DFT results

According to r²SCAN on HSE06 geometries, the magnesium-fluorine pair (Mg_Si–F_i) in 4H-SiC (P63mc) (4H polytype, charge 0, spin 1/2, on the quasi-cubic site of Si, about Cs symmetry, nucleus: Mg with 1 F at 1.79 Å, 4 C at 2.02 to 2.29 Å and 3 Si at 2.56 to 2.64 Å, part of the defect, 2.19 Å from the atom with the most spin) has a ²⁵Mg NQCC of -17.2 MHz and an atomic spin population (Voronoi partitioning) of 0.043 electrons.

According to r²SCAN on HSE06 geometries, the lithium-sodium pair (LiMg–NaMg) in MgO (Fm-3m) (charge 0, spin 1, about C2v symmetry, nucleus: Mg with 6 O at 2.02 to 2.14 Å, 2.14 Å from the atom with the most spin, mean of 2 alike) (remark: HSE06, which gave the structure, may spread the hole too far) has a ²⁵Mg NQCC of 1.85 MHz and an atomic spin population (Voronoi partitioning) of 0.002 electrons.